Computed values

## the gas-phase reaction Rh(allyl)3 + NH3 → Rh(allyl)2(NH2) + propene
transition-state theory on CCSD(T)//PBE0-D3(BJ) results
remark: not checked against measurements; the barrier from the reactants' complex may be much higher
decadic logarithm of the rate per molecule (s⁻¹) at T = 200 °C with 100 Pa of the co-reactant: -14.0
decadic logarithm of the rate per molecule (s⁻¹) at T = 300 °C with 100 Pa of the co-reactant: -11.1
decadic logarithm of the rate per molecule (s⁻¹) at T = 400 °C with 100 Pa of the co-reactant: -9.0

## RhF3 + F⁺ + 2e⁻ channel in the electron ionization of gas-phase RhF4
PBE0-D3(BJ)//ωB97X-D3(BJ) results
remark: not checked against measurements
thermochemical reaction threshold ΔE(0 K): 20.16 eV

## H-covered Si(001)-2×1, reaction Si2H6(g) + H* → SiH3* + SiH4(g) (exchange with a surface group; the two bonds swap partners) at a surface Ge atom next to Ge, 2.36 nm² cell
ωB97M-V//r2SCAN+rVV10 results
remark: not checked against measurements
activation barrier relative to the adsorbed state: 2.58 eV
TS energy vs. separated reactants: 2.09 eV
E_a,rev (from adsorbed products): 2.85 eV
overall kinetic barrier for reaction and desorption (largest cumulative climb between any state and a later one): 2.58 eV

## dissociative electron attachment to gas-phase GeH2(CO) producing GeH2⁻ and CO
r2SCAN-D4//ωB97X-D3(BJ) results
remark: not checked against measurements
thermochemical reaction threshold ΔE(0 K): -0.24 eV

## HfZrO4 in Pc, No. 7, V(O)–V(O) pair, polar orthorhombic phase, Hf and Zr in alternate (001) planes, charge -1, spin 1/2, on the O site with 2 Hf and 2 Zr at a mean 2.19 Å and the O site with 2 Hf and 2 Zr at a mean 2.19 Å, about C1 symmetry, nucleus: Zr with 5 O at 2.12 to 2.28 Å, with the most spin
r2SCAN on HSE06 geometries results
remark: not checked against measurements; this charge is never the stable one
⁹¹Zr quadrupole coupling constant C_Q: -26.4 MHz

## scission of surface-bound B2 to 2 surface-bound B atoms on the Al/Co termination of CoAl(110)
r2SCAN+rVV10//rev-vdW-DF2 results
remark: not checked against measurements; the surface itself rearranges; the slab's lower magnetic state isn't used
surface reaction energy ΔE, each adsorbate in its own cell: -1.19 eV

## α-cristobalite SiO2(101) with a single-silanol surface concentration of 4.9 × 10¹⁴ cm⁻², reaction O-GaMe2* + H → O-GaMe(CH2)* + H2 (hydrogen abstraction by a radical; following O-H* + GaMe3 → O-GaMe2* + CH4; the grafted Ga is bonded to one O and one OH of the surface), in-plane supercell area of 1.63 nm²
r2SCAN+rVV10 results
remark: charges from the smooth valence density
atoms-in-molecules (Bader) charge on the reacting carbon in the activated complex: -0.44 e

## gas-phase dissociation SiH3(OEt)⁺ → SiH3 + OEt⁺ (rearranged)
ωB97M-V//ωB97X-D3(BJ) results
remark: not checked against measurements
ΔE_diss(0 K): 1.06 eV

## β-Si3N4(0001) slab carrying 6.0 OH and 6.0 NH surface groups per nm², reaction RuCpEt(CO)2 → Ru(C5H5)Et(CO)* + CO (RuCpEt(CO)2 = dicarbonyl(cyclopentadienyl)(ethyl)ruthenium), 1.50 nm² slab cell, gas phase at 10 Pa
transition-state theory on r2SCAN+rVV10 results
remark: this method missed its lab check on sticking probabilities; the slab has a lower form; with estimated vibrations
lg(A/s⁻¹) for the forward reaction of the adsorbed reactant, T = 250 °C: 12.5
common logarithm of the forward reaction rate coefficient (per second, from the adsorbed state) at 250 °C: -7.9

## Hf(HN(CH3)2)(N(CH3)2)2(NH2) adsorbed on Hf/N-terminated HfN(100)
optB88-vdW//rev-vdW-DF2 results
remark: the same calculation in rev-vdW-DF2 missed its lab check; the program warned about an electronic state
formation energy referenced to solid Hf and gas-phase CH4, NH3 and H2: 0.02 eV

## surface step Al(C2H5)3Cl* + Ti(CH3)Cl2* → Al(C2H5)2Cl* + Ti(C2H5)(CH3)Cl2* on the aluminum-terminated (110) face of Al3Ti
optB88-vdW//rev-vdW-DF2 results
remark: the same calculation in rev-vdW-DF2 missed its lab check; the saddle is only one stage's, and another may be higher; the barrier may be too low, as DFT didn't follow the whole path; DFT didn't follow the whole path
activation energy relative to the separately adsorbed reactants: 0.46 eV

## Al3Zr in I4/mmm, No. 139, point defect W(Zr), Al3Zr-type structure
LAK + defect scattering theory results
remark: not checked against measurements
direction-averaged residual resistivity per atomic percent in the dilute limit: 15.6 μΩ cm per at.%